DFT results

Q: What does DFT-r2SCAN give for the hexagonal RuAl6Si2 (10-10) surface (P-62m, no. 189) (5.8 Å thick)?
A: The E_surf is 0.91 J/m2.